Computed values

amorphous SiO2 with 1.4 free OH per nm², ligand transfer O* + BBr3 → O-BBr2* + Br*, which hands Br to a top Si atom (originally bonded to 4 O), 1.45 nm² cell by rev-vdW-DF2//r2SCAN+rVV10 (remark: not checked against measurements; one patch of a glass that a learned potential made; the site is in a strained three-membered ring; the surface is metastable, as it has a lower form) => reaction barrier with respect to the adsorbed reactant 0.27 eV, energy of the transition state relative to the isolated reactants -0.13 eV, reverse activation barrier, Ea,rev 1.52 eV, maximum energy climb along the reaction path, from any state to a later one 0.27 eV
hydrogen-passivated (2×1) reconstruction of the silicon (001) surface, outside the reaction site, reaction SiF4(g) → SiF3* + F* (dissociative adsorption) at neighbouring atoms of two dimers in one row (bare Si and bare Si), 2.36 nm² cell by RPBE//r2SCAN+rVV10 (remark: r2SCAN+rVV10 missed its lab check on barriers) => activation energy with respect to the adsorbed reactant 0.39 eV, apparent activation energy (TS relative to the separated reactants) 0.58 eV, barrier for the reverse reaction 2.27 eV, overall barrier height, largest energy difference between any state and a later, higher one 0.58 eV
Ge(110) surface with its remaining dangling bonds terminated by H, reaction F* + H* → HF(g) (recombinative desorption) at two bonded surface atoms (Ge-F and Ge-H), 1.36 nm² cell by r2SCAN+rVV10 (remark: this method missed its lab check on barriers) => E_act 2.09 eV, Eb,rev referenced to the adsorbed products 0.62 eV
β-Si3N4(0001) with 6.0 × 10¹⁴ Si-H and 6.0 × 10¹⁴ NH cm⁻², etch step (*N)2(*NH)SiH + HCl(g) → (*N)2(*NH)SiCl + H2(g) (HCl replacing H), 1.50 nm² cell by RPBE//r2SCAN+rVV10 (remark: r2SCAN+rVV10 missed its lab check on barriers) => reaction barrier measured from the adsorbed initial state 1.58 eV, E(TS) − E(separated reactants) 1.52 eV, reverse activation barrier with respect to the adsorbed final state 2.11 eV